Q: What does GGA-PBEsol give for IrPt [I41/amd]?
A: The volume is 14.5 Å³/atom.

Q: What does GGA-PBEsol give for ordered AlP0.8Sb0.2 [R3m, #160] (+0.5% biaxial strain in the (0001) plane)?
A: The density of states within about 0.2 eV of the Fermi level is 0.052 states/eV per atom, the energy relative to the unstrained cell is 0.488 meV/atom and the mean in-plane stress, positive in tension is 0.762 GPa.